Computed values

amorphous InGaZnO4, Ga atom (bonded to 4 O at 1.80 to 1.88 Å) (the 3rd highest in coupling of 3 such), defect-free, quenched sample 3 by DFT (r2SCAN) (remark: such values missed their lab check; a learned potential made the glass) → quadrupole coupling C_Q of ⁷¹Ga -12.9 MHz, field-gradient asymmetry η 0.70
a-Ga-Zn-O (cation ratio Ga:Zn = 2:1), Ga atom (bonded to 4 O at 1.78 to 1.88 Å), undefected host, quenched structure no. 1 by HSE06 on r²SCAN geometries (remark: such values missed their lab check; a learned potential made the glass) → quadrupole coupling C_Q of ⁷¹Ga -19.2 MHz
amorphous-phase Ga₂O₃, Ga atom (bonded to 5 O at 1.89 to 2.02 Å), undefected host, quenched structure no. 1 by r²SCAN with semicore states (remark: such values missed their lab check; a learned potential made the glass) → quadrupole coupling C_Q of ⁷¹Ga 19.8 MHz
amorphous In-Ga-Zn oxide (In:Ga:Zn = 1:3:6), Ga atom (bonded to 4 O; 3.54 Å from the defect) at an O vacancy holding two H (charge 0; as two H on metals; the missing O was bonded to 1 Ga and 3 Zn; nearest metals Zn at 2.0 Å, Zn at 2.1 Å, Ga at 2.6 Å, Zn at 2.8 Å and Zn at 3.3 Å) by HSE06 on r²SCAN geometries (remark: such values missed their lab check; a learned potential made the glass) → quadrupole coupling C_Q of ⁷¹Ga 16.3 MHz
amorphous In-Ga oxide (In:Ga = 1:5), Ga atom (bonded to 4 O; 2.76 Å from the defect) at an O vacancy holding one H (charge +1; as H on metal; the missing O was bonded to 3 Ga; nearest metals Ga at 1.8 Å, Ga at 2.2 Å, Ga at 2.3 Å, Ga at 2.8 Å and Ga at 3.4 Å) by DFT (r2SCAN) (remark: such values missed their lab check; a learned potential made the glass) → quadrupole coupling C_Q of ⁷¹Ga 21.3 MHz, field-gradient asymmetry η 0.50
amorphous In-Ga oxide (In:Ga = 1:1), Ga atom (bonded to 4 O at 1.83 to 1.88 Å), defect-free, quenched sample 3 by LAK on r²SCAN geometries (remark: such values missed their lab check; a learned potential made the glass) → quadrupole coupling C_Q of ⁷¹Ga 6.7 MHz